DFT results

PH adsorbate on IrSi(011) with Si termination, indexed with axes b < a < c by optB88-vdW//rev-vdW-DF2 (remark: the same calculation in rev-vdW-DF2 missed its lab check) -> E_form using PH3 gas and H2 gas as references -1.15 eV
NH on Al-terminated Al3Ti(110) by r2SCAN+rVV10//rev-vdW-DF2 (remark: the same calculation in rev-vdW-DF2 missed its lab check) -> E_form using NH3 gas and H2 gas as references -1.08 eV
CHNH2 adsorbed on W(110) by optB88-vdW//rev-vdW-DF2 (remark: the same calculation in rev-vdW-DF2 missed its lab check) -> E_f [CH4(g)/NH3(g)/H2(g) reference] 0.16 eV
N_O defect in a-In-Ga-Zn-O with a cation ratio of In:Ga:Zn = 1:2:1, at an O site originally bonded to Ga at 1.82 Å, Ga at 1.85 Å, Ga at 2.09 Å, Fermi level at the conduction band minimum, against ½N2 and ½O2 by HSE06 (relaxed in HSE06) (remark: a learned potential made the glass; not checked against measurements, and a related check on crystals missed; one site in one model) -> defect formation energy, q = -1 3.42 eV
OH adsorbate on an ε-TaN(10-11) slab with N termination by r2SCAN+rVV10//rev-vdW-DF2 (remark: the same calculation in rev-vdW-DF2 missed its lab check) -> E_form using H2O gas and H2 gas as references -2.33 eV
SiCl2I adsorbed on Si-terminated CoSi2(111) by rev-vdW-DF2 (remark: this method missed its lab check) -> ΔEf [HCl(g)/SiH4(g)/HI(g)/H2(g) reference] -3.46 eV
O interstitial near the interfaces of a HfO2/SiO2/Si(110) gate stack, 0.7 Å into the amorphous SiO2 from interface 3, the second interface of SiO2 with HfO2, bonded to 1 Hf + 1 O at charge 0, bonded to 3 Hf at charge -2, Fermi level at the VBM of Si, against O2 molecules by DFT-r2SCAN (remark: one site in one model; the defect moves or rebonds away from this site; its depth differs with its charge; not checked against measurements) -> formation energy (q = -2) -1.52 eV
CH3C(O)CHC(CH2)O on the (10-15) surface of ruthenium by optB88-vdW//rev-vdW-DF2 (remark: the same calculation in rev-vdW-DF2 missed its lab check) -> E_f [CH4(g)/H2O(g)/H2(g) reference] 3.12 eV
TaI2 on Al-terminated Al3Ta(110) by rev-vdW-DF2 (remark: this method missed its lab check) -> formation energy with Ta(s), HI(g) and H2(g) as reference states -2.52 eV
MoH2Cp adsorbed on Si-terminated hexagonal MoSi2(10-11) by optB88-vdW//rev-vdW-DF2 (remark: the same calculation in rev-vdW-DF2 missed its lab check) -> formation energy with Mo(s), CH4(g) and H2(g) as reference states 3.68 eV
interstitial fluorine in amorphous InGaZnO4, at a site where it rests at charge -1 as a fluoride ion, with F bonded to Zn at 1.99 Å, Zn at 2.08 Å, Zn at 2.44 Å, Fermi level at the conduction band minimum, against ½F2 by HISS (remark: a learned potential made the glass; not checked against measurements; one site in one model) -> defect formation energy, q = -1 -3.62 eV
SiIOC(CH3)(CHC(CH3)(O)) adsorbed on Si-terminated NiSi2(111) by r2SCAN+rVV10//rev-vdW-DF2 (remark: the same calculation in rev-vdW-DF2 missed its lab check) -> ΔE_form against gas-phase CH4, H2O, SiH4, HI and H2 2.76 eV
B2 adsorbed on Ni-terminated δ-Ni2Si(100) (axes b < a < c) by RPBE//rev-vdW-DF2 (remark: the same calculation in rev-vdW-DF2 missed its lab check) -> E_form using BH3 gas and H2 gas as references -0.65 eV
RhCl2 adsorbed on Al/Rh-terminated RhAl(110) by RPBE//rev-vdW-DF2 (remark: the same calculation in rev-vdW-DF2 missed its lab check) -> formation energy with Rh(s), HCl(g) and H2(g) as reference states -0.96 eV
CHCHCHCHC adsorbed on Si-terminated ZrSi2(021) (axes c < a < b) by r2SCAN+rVV10//rev-vdW-DF2 (remark: the same calculation in rev-vdW-DF2 missed its lab check) -> E_form using CH4 gas and H2 gas as references 6.04 eV
cyclo[C(O)CH2CHCHCHCHCH2CH] adsorbed on Cu(111) by optB88-vdW//rev-vdW-DF2 (remark: the same calculation in rev-vdW-DF2 missed its lab check) -> E_f [H2O(g)/CH4(g)/H2(g) reference] 8.98 eV
Ti(CH2)(CH3)Cp2 adsorbed on Si-terminated C54-TiSi2(111) by rev-vdW-DF2 (remark: this method missed its lab check) -> formation energy with Ti(s), CH4(g) and H2(g) as reference states 10.50 eV
Al/Ir-terminated IrAl(110) surface with adsorbed Al(CH3CH(CH2)CH3)Cl by RPBE//rev-vdW-DF2 (remark: the same calculation in rev-vdW-DF2 missed its lab check) -> ΔEf [Al(s), CH4(g), HCl(g), H2(g) reference] 0.88 eV
NH2 on the (111) surface of rhodium precovered with 4.0 NH species per nm², 1.01 nm² cell by r2SCAN+rVV10//rev-vdW-DF2 (remark: the same calculation in rev-vdW-DF2 missed its lab check on clean surfaces; the slab's lower magnetic state isn't used) -> E_form using NH3 gas and H2 gas as references -0.35 eV, coverage-induced change in adsorption energy from the clean surface (positive if weaker) 0.22 eV
F at an interstitial site in amorphous In-Ga-Zn oxide (In:Ga:Zn = 5:1:6 at. ratio), at a site where it rests at charge -1 as a fluoride ion, with F bonded to Zn at 1.95 Å, Zn at 2.05 Å, Zn at 2.12 Å, Fermi level at the conduction band minimum, against ½F2 by DFT-HSE06 (remark: a learned potential made the glass; not checked against measurements; one site in one model) -> defect formation energy, q = -1 -3.15 eV
(O2)_i in a-GaZnO (Ga:Zn = 1:1), at a site beside a void where it rests at charge 0 as a triplet O2 molecule, with O bonded to no metal, and O bonded to Zn at 2.39 Å, Fermi level at the conduction band minimum, against O2 gas by DD-PBE0 (remark: a learned potential made the glass; not checked against measurements, and a related check on crystals missed; without dispersion; one site in one model) -> defect formation energy, q = 0 1.49 eV, defect formation energy, q = -1 0.02 eV, defect formation energy, q = -2 -1.73 eV
N_O defect in a-In-Ga-Zn-O with a cation ratio of In:Ga:Zn = 2:1:2, at an O site originally bonded to Ga at 1.80 Å, Zn at 1.96 Å, In at 2.10 Å, Fermi level at the conduction band minimum, against ½N2 and ½O2 by DD-PBE0 (remark: a learned potential made the glass; not checked against measurements, and a related check on crystals missed; a single hole may be bound too weakly; one site in one model) -> defect formation energy, q = 0 4.72 eV
cyclo[CCHCHCHCHCH] on Ru/Si-terminated CsCl-type RuSi(110) by r2SCAN+rVV10//rev-vdW-DF2 (remark: the same calculation in rev-vdW-DF2 missed its lab check) -> E_form using CH4 gas and H2 gas as references 7.02 eV
atomic H adsorbed on Ni/Si-terminated NiSi(111) precovered with 5.2 H per nm², 1.16 nm² cell by r2SCAN+rVV10//rev-vdW-DF2 (remark: the same calculation in rev-vdW-DF2 missed its lab check on clean surfaces; the layer rearranges into a higher form than its reference, and a lower one may exist; the search may have missed a lower arrangement of the layer) -> formation energy with H2(g) as the reference state -0.07 eV, coverage-induced change in adsorption energy from the clean surface (positive if weaker) 0.68 eV
Pt(111) with adsorbed AlH2(N(CH3)3) by RPBE//rev-vdW-DF2 (remark: the same calculation in rev-vdW-DF2 missed its lab check; a pose with a barely broken bond is lower; some starts fell apart, so it may be short-lived) -> ΔEf [Al(s), CH4(g), NH3(g), H2(g) reference] 3.91 eV
O at an interstitial site in amorphous In-Ga-Zn oxide (In:Ga:Zn = 4:1:1 at. ratio), at a site where it rests at charge 0 as a peroxide ion, with O bonded to In at 2.16 Å, In at 2.18 Å, and O bonded to Zn at 2.07 Å, In at 2.32 Å, In at 2.40 Å, Fermi level at the conduction band minimum, against ½O2 by DFT-r2SCAN (remark: a learned potential made the glass; not checked against measurements, and a related check on crystals missed; one site in one model) -> defect formation energy, q = 0 0.58 eV, defect formation energy, q = -2 -1.00 eV
cyclic C(CH2CH3)(O)CCCHCHCH adsorbed on the Mo(321) surface by RPBE//rev-vdW-DF2 (remark: the same calculation in rev-vdW-DF2 missed its lab check) -> E_f [CH4(g)/H2O(g)/H2(g) reference] 8.38 eV
F on O's site in amorphous Ga-Zn oxide (Ga:Zn = 1:2), at an O site originally bonded to Ga at 1.83 Å, Ga at 1.85 Å, Zn at 1.99 Å, Fermi level at the conduction band minimum, against ½F2 and ½O2 by HISS (remark: a learned potential made the glass; not checked against measurements; one site in one model) -> defect formation energy, q = +1 0.46 eV, defect formation energy, q = -1 0.93 eV
N vacancy close to the Si3N4/Al0.25Ga0.75N interface for the two polar orientations of Al0.25Ga0.75N, 1.8 Å into the amorphous Si3N4 from interface 2, the N face, (000-1), of Al0.25Ga0.75N against Si3N4, at a site bonded to 3 Si, Fermi level at the VBM of Al0.25Ga0.75N, against N2 molecules by DFT-HSE06 (remark: one site in one model; not checked against measurements) -> formation energy (q = +3) -2.82 eV, formation energy (q = +2) -1.58 eV, formation energy (q = +1) 0.33 eV, formation energy (q = -1) 5.36 eV
amorphous indium gallium oxide (In:Ga = 1:2 in atomic ratio) with interstitial fluorine, at a site where it rests at charge -1 as a fluoride ion, with F bonded to Ga at 1.87 Å, Ga at 2.00 Å, Fermi level at the conduction band minimum, against ½F2 by DD-PBE0 (remark: a learned potential made the glass; not checked against measurements; one site in one model) -> defect formation energy, q = -1 -3.07 eV
Cp adsorbed on Ir(111) precovered with 5.8 O per nm², 1.03 nm² cell by RPBE//rev-vdW-DF2 (remark: the same calculation in rev-vdW-DF2 missed its lab check on clean surfaces) -> E_form using CH4 gas and H2 gas as references 6.13 eV, coverage-induced change in adsorption energy from the clean surface (positive if weaker) 0.52 eV
CH2C(O)NC on the (111) surface of nickel by RPBE//rev-vdW-DF2 (remark: the same calculation in rev-vdW-DF2 missed its lab check) -> ΔEf [CH4(g)/NH3(g)/H2O(g)/H2(g) reference] 6.42 eV